DFT results

crystal; symmetry; system; method; remark; surface energy [J/m2]
Sr2VN3(001); No. 15; slab thickness = 12.2 Å; PET-OMAD-S (machine-learned potential); -; 1.00
WNi4; I4/m; (101) surface, 11.9 Å film; HSE06; doubtful: it includes the strain energy of another functional's geometry; 2.94
Hf2Ti2BiSb(100); No. 107; slab thickness = 4.0 Å; GGA-PBEsol; -; 1.63
CaCu2Al(11-20); No. 166; slab thickness = 12.6 Å; PET-OMat-S (machine-learned potential); -; 1.12
RbBeF3; P212121; (001) surface, 18.8 Å film; r²SCAN+D3(BJ); -; 0.23
AcOH; F-43m; (110) surface, 10.3 Å film; r²SCAN; -; 0.76
Sc6PdSi2(10-10); No. 189; slab thickness = 18.9 Å; MS1; doubtful: it includes the strain energy of another functional's geometry; 1.22
Sc3PtZn3Si2(10-10); No. 189; slab thickness = 5.6 Å; MACE-MPA-0 (machine-learned potential); -; 1.50